| Crystal | Space group | System | experiment | Method | Remark | Surface energy per unit area [J m⁻²] |
|---|---|---|---|---|---|---|
| Al3P2As | P3m1 | (11-20) facet, 9.8 Å thin film | - | DFT (r2SCAN) | doubtful: it includes the strain energy of another functional's geometry | 1.0 |
| hcp Pb | - | (10-10) facet, 12.0 Å thin film | Pb (Fm-3m): mean surface energy = 0.56 J/m² (generally measured just below the melting point) | MACE-MPA-0 (machine-learned potential) | - | 0.3 |
| ZnGa2S4 | I-42m | (101) facet, 18.6 Å thin film | - | DFT (r2SCAN) | doubtful: it includes the strain energy of another functional's geometry | 0.6 |
| BeZnS2 | R3m | (11-20) facet, 7.2 Å thin film | - | DFT (PBEsol) | - | 0.5 |
| MgZnO2 | Pmc2_1 | (010) facet, 5.6 Å thin film | - | DFT (LDA) | doubtful: it includes the strain energy of another functional's geometry | 1.5 |
| CsCl-type CoFe | - | (110) facet, 11.9 Å thin film | - | DFT (PBEsol) | - | 2.6 |
| NiFe | P-6m2 | (11-20) facet, 7.4 Å thin film | - | DFT (PBE) | doubtful: it includes the strain energy of another functional's geometry | 2.2 |
| ThCr2Si2-type LaIr2Si2 | - | (100) facet, 4.1 Å thin film | - | DFT (PBE) | - | 1.8 |
| Pd4Se | P-42_1c | (001) facet, 8.5 Å thin film | - | DFT (PBE) | doubtful: it includes the strain energy of another functional's geometry | 1.0 |
| Si2CGe | Cm | (010) surface, 8.6 Å film | - | MACE-MPA-0 (machine-learned potential) | - | 1.1 |
| R-Nb2O5 | C2/m | (100) facet, 19.3 Å thin film | - | DFT (PBEsol) | - | 0.7 |
| Cd2AsCl | P3m1 | (11-20) facet, 6.8 Å thin film | - | PET-MAD-S 1.6 (machine-learned potential) | - | 0.3 |